Calculated properties

tetragonal ZnCr4 (I4/m, #87) was studied in r2SCAN meta-GGA (remark: without LO-TO splitting), where its highest phonon wavenumber at q = 0 (without LO–TO splitting) equals 316 cm⁻¹.

Within PET-OMat-S (machine-learned potential), γ-iron disilicide (under biaxial strain of +3.6% in the (001) plane, other dimensions fixed) (remark: without LO-TO splitting) is found to have a highest phonon wavenumber at q = 0 (without LO–TO splitting) of 279 cm⁻¹.

trigonal Sn2SiC (P3m1, #156) (+1% strain applied along the [0001] axis) was studied in DFT (PBEsol) (remark: without LO-TO splitting), where its highest phonon wavenumber at q = 0 (without LO–TO splitting) equals 525 cm⁻¹.

Within SevenNet-0+D3(BJ) (machine-learned potential), rhombohedral In7PAs6 (R3m, #160) (remark: without LO-TO splitting) is found to have a highest phonon wavenumber at q = 0 (without LO–TO splitting) of 314 cm⁻¹.

Within DFT (PBEsol), rhombohedral Y2ZnGeO6 (R-3, #148) (remark: without LO-TO splitting) is found to have a highest phonon wavenumber at q = 0 (without LO–TO splitting) of 691 cm⁻¹.

cubic AlPt3 (Pm-3m, #221) (-2.4% equibiaxial strain in (001)) was studied in PET-OMAD-S (machine-learned potential) (remark: without LO-TO splitting), where its highest phonon wavenumber at q = 0 (without LO–TO splitting) equals 238 cm⁻¹.

tetragonal Cs2SeI4 (I4/mmm, #139) (-1.5% equibiaxial strain in (001)) was studied in DFT (PBEsol) (remark: without LO-TO splitting), where its highest phonon wavenumber at q = 0 (without LO–TO splitting) equals 153 cm⁻¹.

trigonal Au2Pt3 (P-3m1, #164) (+1% equibiaxial strain in (11-20)) was studied in PET-OMAD-S (machine-learned potential) (remark: without LO-TO splitting), where its highest phonon wavenumber at q = 0 (without LO–TO splitting) equals 157 cm⁻¹.

Within DFT (PBEsol), monoclinic ordered Sn0.375Si0.125Ge0.5 (Cm, #8) (remark: without LO-TO splitting) is found to have a highest phonon wavenumber at q = 0 (without LO–TO splitting) of 332 cm⁻¹.

NiAs-type chromium(II) telluride was studied in HSE06 hybrid DFT (remark: without LO-TO splitting), where its highest phonon wavenumber at q = 0 (without LO–TO splitting) equals 207 cm⁻¹.

rhombohedral ordered TiPtGe0.5Si0.5 (R3m, #160) was studied in r2SCAN meta-GGA (remark: without LO-TO splitting), where its highest phonon wavenumber at q = 0 (without LO–TO splitting) equals 337 cm⁻¹.

rhombohedral ordered Cs1.5Li1.5Sb (R-3m, #166) was studied in MACE-MPA-0 (machine-learned potential) (remark: without LO-TO splitting), where its highest phonon wavenumber at q = 0 (without LO–TO splitting) equals 466 cm⁻¹.

monoclinic NaHS (sodium bisulfide) (P21/m, #11) was studied in r2SCAN meta-GGA (remark: without LO-TO splitting), where its highest phonon wavenumber at q = 0 (without LO–TO splitting) equals 2636 cm⁻¹.

Within vdW-DF2, hexagonal ordered GaTe0.5Se0.5 (P-6m2, #187) (uniaxial ε_[11-20] = +2.4%, ε_⊥ = 0) (remark: without LO-TO splitting) is found to have a highest phonon wavenumber at q = 0 (without LO–TO splitting) of 251 cm⁻¹.

tetragonal CdY4La (P4/mmm, #123) was studied in DFT (PBEsol) (remark: without LO-TO splitting), where its highest phonon wavenumber at q = 0 (without LO–TO splitting) equals 133 cm⁻¹.

Within PET-MAD-S 1.6+D3(BJ) (machine-learned potential), SrMg2F6 (P-31m) (remark: without LO-TO splitting) is found to have a highest phonon wavenumber at q = 0 (without LO–TO splitting) of 486 cm⁻¹.

TaRuCo (P63/mmc) (-3% uniaxial strain along [0001]) was studied in HSE06 hybrid DFT (remark: without LO-TO splitting), where its highest phonon wavenumber at q = 0 (without LO–TO splitting) equals 317 cm⁻¹.

cubic PdNiMg2 (Fm-3m, #225) was studied in DFT (PBEsol) (remark: without LO-TO splitting), where its highest phonon wavenumber at q = 0 (without LO–TO splitting) equals 308 cm⁻¹.

rhombohedral RhKF6 (R-3, #148) was studied in DFT (PBEsol) (remark: without LO-TO splitting), where its highest phonon wavenumber at q = 0 (without LO–TO splitting) equals 632 cm⁻¹.

monoclinic CuKH2 (C2/m, #12) (+1% strain applied along the [001] axis) was studied in DFT (PBEsol) (remark: without LO-TO splitting), where its highest phonon wavenumber at q = 0 (without LO–TO splitting) equals 1384 cm⁻¹.

BaAuGa2Al (I-4m2) was studied in r2SCAN meta-GGA (remark: without LO-TO splitting), where its highest phonon wavenumber at q = 0 (without LO–TO splitting) equals 241 cm⁻¹.

Within r2SCAN meta-GGA, tetragonal ordered Mg0.2Zn0.8Se (I-4m2, #119) (-1.5% equibiaxial strain in (001)) (remark: without LO-TO splitting) is found to have a highest phonon wavenumber at q = 0 (without LO–TO splitting) of 347 cm⁻¹.

hexagonal MgBa2Cl6 (P-62m, #189) was studied in DFT (PBEsol) (remark: without LO-TO splitting), where its highest phonon wavenumber at q = 0 (without LO–TO splitting) equals 252 cm⁻¹.

hexagonal CuLaSi (P63/mmc, #194) (-1.5% strain applied along the [11-20] axis) was studied in DFT (PBEsol) (remark: without LO-TO splitting), where its highest phonon wavenumber at q = 0 (without LO–TO splitting) equals 304 cm⁻¹.

CaMg2As2O8 (P-3) (on the lattice of CaMg2P2O8) was studied in DFT (PBEsol) (remark: without LO-TO splitting), where its highest phonon wavenumber at q = 0 (without LO–TO splitting) equals 1037 cm⁻¹.

tetragonal B2PAs (P-4m2, #115) (+3% [100]/[001] shear strain) was studied in DFT (PBEsol) (remark: without LO-TO splitting), where its highest phonon wavenumber at q = 0 (without LO–TO splitting) equals 773 cm⁻¹.

cristobalite-type BAsO4 (I-4) (-1.2% biaxial strain in the (110) plane) was studied in DFT (PBEsol) (remark: without LO-TO splitting), where its highest phonon wavenumber at q = 0 (without LO–TO splitting) equals 941 cm⁻¹.

Within HSE06 hybrid DFT, tetragonal BeMgGeSiAs4 (I-4, #82) (remark: without LO-TO splitting) is found to have a highest phonon wavenumber at q = 0 (without LO–TO splitting) of 484 cm⁻¹.

Within MACE-MPA-0 (machine-learned potential), tetragonal Rh2Ti5Ta (P-4m2, #115) (remark: without LO-TO splitting) is found to have a highest phonon wavenumber at q = 0 (without LO–TO splitting) of 267 cm⁻¹.

tetragonal Zn2La2AsSbO2 (P4mm, #99) (under biaxial strain of +2.4% in the (001) plane, other dimensions fixed) was studied in DFT (PBEsol) (remark: without LO-TO splitting), where its highest phonon wavenumber at q = 0 (without LO–TO splitting) equals 379 cm⁻¹.

tetragonal GaB2N2P (I-4m2, #119) was studied in PET-OMat-S (machine-learned potential) (remark: without LO-TO splitting), where its highest phonon wavenumber at q = 0 (without LO–TO splitting) equals 881 cm⁻¹.

orthorhombic In3Pd3Pt3Sc2Zr (Imm2, #44) (+2% equibiaxial strain in (100)) was studied in r2SCAN meta-GGA (remark: without LO-TO splitting), where its highest phonon wavenumber at q = 0 (without LO–TO splitting) equals 211 cm⁻¹.